DFT results

## non-crystalline SiO2 with 4.1 surface OH groups per square nanometer, reaction O-H* + SiMe2(C2H4CF3)(NMe2) → O-SiMe2(C2H4CF3)* + HNMe2 (SiMe2(C2H4CF3)(NMe2) = (dimethylamino)dimethyl(3,3,3-trifluoropropyl)silane), 1.45 nm² cell
r2SCAN+rVV10 results
remark: one patch of a glass that a learned potential made; the slab has a lower form
length of the new Si-O bond in the product: 1.68 Å